First-principles data

neptunium(III) chloride (space group P6$_{3}$/m, #176), uniaxial strain ∥ [0001]: +0.5%; DFT-PBEsol; largest on-site spin moment 3.930 μB; strain energy per atom 0.076 meV/atom; uniaxial tensile stress (negative in compression) 0.210 GPa
Hf3Zr2CrN6 (space group P2/m); DFT-PBEsol; largest on-site spin moment 0.003 μB
TiZrVS$_{6}$ (titanium zirconium vanadium sulfide) (space group P3m1, #156), constrained to the HfZrVS$_{6}$ lattice; DFT-PBEsol; largest on-site spin moment 1.418 μB
MnGeO3 (space group Cmcm); DFT-HSE06 (remark: not the ground state); largest on-site spin moment 4.585 μB; vs experiment: MnGeO3 (orthopyroxene (enstatite type), Pbca): ordered moment 4.27 μB (for Mn, 1.1 K, second Mn sublattice, neutron diffraction)
MnGeBr4 (space group C2/m); LDA+U; largest on-site spin moment 4.566 μB
Gd$_{3}$Pd$_{20}$P$_{6}$ (gadolinium palladium phosphide) (space group Fm$\bar{3}$m, #225); PBE+U; largest on-site spin moment 6.900 μB
Y$_{2}$MnS$_{4}$ (yttrium manganese sulfide) (space group Fd$\bar{3}$m, #227), uniaxial strain ∥ [001]: +1%; DFT-HSE06; largest on-site spin moment 4.300 μB
manganous carbonate (space group P2/c, #13), uud state; SCAN+rVV10; largest on-site spin moment 4.555 μB; E − E(FM start) -11.56 meV per Mn atom; vs experiment: MnCO3 (calcite, R-3c): ordered moment 5 μB (for Mn)
Y$_{2}$CoCrO$_{6}$ (yttrium cobalt chromium oxide) (space group R$\bar{3}$, #148); DFT-PBEsol; largest on-site spin moment 2.278 μB
Na3NiO2 (space group P42/mnm), spins ferromagnetic; DFT-r2SCAN; largest on-site spin moment 0.803 μB
cupric molybdate (space group Cmcm, #63); optB88-vdW; largest on-site spin moment 0.584 μB
cubic spinel cobalt ferrite; DFT-r2SCAN; largest on-site spin moment 4.115 μB
Cu2MoCl6 (space group R-3); DFT-HSE06; largest on-site spin moment 1.783 μB
Ag$_{2}$MnS$_{4}$Si (space group I$\bar{4}$2m, #121), spin spiral, turn angle 120°; B3LYP; largest on-site spin moment 4.198 μB; E − E(FM start) -4.203 meV per Mn atom
SrCo$_{2}$NiF$_{8}$ (strontium cobalt nickel fluoride) (space group P2/m, #10); DFT-r2SCAN (remark: not the ground state); largest on-site spin moment 2.776 μB
Sr$_{2}$FeTaO$_{6}$ (strontium iron tantalum oxide) (space group P4/mmm, #123), +1% biaxial strain parallel to (001); DFT-HSE06; largest on-site spin moment 4.252 μB
BaZnMnO$_{4}$ (barium zinc manganese oxide) (space group Fmm2, #42); DFT-HSE06; largest on-site spin moment 2.879 μB
Rb2NiF5 (space group P4/mmm), spins ferromagnetic; DFT-HSE06; largest on-site spin moment 0.927 μB
Mo2TiVSe8 (space group Pmm2); HSE12s; largest on-site spin moment 1.647 μB
CuO$_{7}$S$_{2}$ (space group P$\bar{1}$, #2); DFT-r2SCAN; largest on-site spin moment 0.736 μB
AsInMnSe (space group R3m, #160); DFT (LDA) (remark: not the ground state); largest on-site spin moment 4.214 μB
C$_{7}$H$_{7}$Cl$_{2}$CuN$_{7}$ (space group P$\bar{1}$, #2), P = 1.5 GPa; DFT-r2SCAN; largest on-site spin moment 0.592 μB
iron palladium (space group Pm$\bar{3}$m, #221); DFT-PBEsol (remark: not the ground state); largest on-site spin moment 3.005 μB; vs experiment: FePd (P4/mmm): ordered moment 2.9 μB (for Fe, neutron diffraction)
AlMnSSb (space group R3m, #160); SCAN (remark: not the ground state); largest on-site spin moment 4.451 μB